Computed values

compound	space group	functional	remark	result
SrMn2C2	I4/mmm, No. 139	PBEsol	doubtful: it relaxed to a cell whose proportions differ from the given one's by over 8%	elastic constant C13 45.95 GPa; elastic constant C33 173.3 GPa; elastic constant C44 31.65 GPa; max. atomic spin moment ms 0.757 μB; νH 0.257; vL (polycrystal) 6.018 km s⁻¹
Pb2CdSe2Te	P-3m1, No. 164	PBEsol	-	elastic constant C13 43.99 GPa; elastic constant C33 76.56 GPa; elastic constant C44 29.03 GPa; νH 0.328; vL (polycrystal) 3.220 km s⁻¹; transverse elastic wave velocity in the polycrystal 1.631 km s⁻¹
LaLuCu2O2Te2	P4mm, No. 99	PBEsol+U	-	elastic constant C13 53.90 GPa; elastic constant C33 99.97 GPa; elastic constant C44 17.06 GPa; νH 0.335; vL (polycrystal) 3.829 km s⁻¹; transverse elastic wave velocity in the polycrystal 1.908 km s⁻¹
K3AgBr2	I4/mmm	PBEsol	-	elastic constant C13 3.86 GPa; elastic constant C33 30.44 GPa; elastic constant C44 3.82 GPa; νH 0.287; vL (polycrystal) 2.708 km s⁻¹; transverse elastic wave velocity in the polycrystal 1.480 km s⁻¹
LuScIn2N4	R-3m	PBEsol	-	elastic constant C13 99.49 GPa; elastic constant C33 341.4 GPa; elastic constant C44 81.02 GPa; νH 0.269; vL (polycrystal) 6.204 km s⁻¹; transverse elastic wave velocity in the polycrystal 3.489 km s⁻¹
Sr2BaCd	P4mm, No. 99	PBEsol	-	elastic constant C13 11.58 GPa; elastic constant C33 21.32 GPa; elastic constant C44 12.94 GPa; νH 0.232; vL (polycrystal) 2.732 km s⁻¹; transverse elastic wave velocity in the polycrystal 1.615 km s⁻¹
Nb2Zn	I4/mmm, No. 139	PBEsol	-	elastic constant C13 115.6 GPa; elastic constant C33 266.8 GPa; elastic constant C44 73.09 GPa; free-carrier plasma energy averaged over all directions 4.009 eV; Drude ħω_p (c-axis component) 4.844 eV; (ρλ)_avg over directions 11.65 10⁻¹⁶ Ω m²
MgNi2Al	P4/mmm	PBEsol	-	elastic constant C13 116.9 GPa; elastic constant C33 165.1 GPa; elastic constant C44 100.3 GPa; νH 0.314; vL (polycrystal) 6.127 km s⁻¹; transverse elastic wave velocity in the polycrystal 3.191 km s⁻¹
Ba2CaAl	P4/mmm, No. 123	PBEsol	-	elastic constant C13 12.59 GPa; elastic constant C33 16.38 GPa; elastic constant C44 16.02 GPa; free-carrier plasma energy averaged over all directions 2.678 eV; basal-plane Drude plasma energy ħω_p 2.990 eV; Drude ħω_p (c-axis component) 1.905 eV
BAl4As5	I-4, No. 82	PBEsol	-	elastic constant C13 59.45 GPa; elastic constant C33 127.9 GPa; elastic constant C44 60.61 GPa; νH 0.255; empirically estimated Vickers hardness 7.187 GPa; vL (polycrystal) 6.047 km s⁻¹
Ga4BAs5	I-4m2, No. 119	PBEsol	-	elastic constant C13 54.24 GPa; elastic constant C33 132.8 GPa; elastic constant C44 60.34 GPa; νH 0.240; empirically estimated Vickers hardness 7.447 GPa; vL (polycrystal) 5.195 km s⁻¹
CaSr3S4	P4/mmm, No. 123	PBEsol	-	elastic constant C13 19.62 GPa; elastic constant C33 126.4 GPa; elastic constant C44 27.25 GPa; νH 0.233; vL (polycrystal) 5.430 km s⁻¹; transverse elastic wave velocity in the polycrystal 3.203 km s⁻¹
ScHBrI	R3m, No. 160	HSE06+D3(BJ)	-	elastic constant C13 7.71 GPa; elastic constant C33 47.72 GPa; elastic constant C44 9.78 GPa; νH 0.245
RhCo4	R-3m, No. 166	PBEsol	-	elastic constant C13 128.2 GPa; elastic constant C33 452.0 GPa; elastic constant C44 101.0 GPa; max. atomic spin moment ms 1.772 μB; νH 0.287; vL (polycrystal) 6.303 km s⁻¹
La2IrAg	P4/mmm, No. 123	PBEsol	-	elastic constant C13 72.31 GPa; elastic constant C33 119.9 GPa; elastic constant C44 22.68 GPa; νH 0.374; vL (polycrystal) 3.400 km s⁻¹; transverse elastic wave velocity in the polycrystal 1.527 km s⁻¹
Cs2SrCl4	I4/mmm, No. 139	PBEsol+D3	-	elastic constant C13 9.41 GPa; elastic constant C33 40.27 GPa; elastic constant C44 4.73 GPa; νH 0.314; vL (polycrystal) 3.281 km s⁻¹; transverse elastic wave velocity in the polycrystal 1.708 km s⁻¹